DFT results

r²SCAN gives CdTe (F-43m) (in compression along [110], other stresses relaxed) (remark: past the first instability in r2SCAN) a transverse strain perpendicular to the loading direction and to [001] at 24% compressive strain of 3.7 %.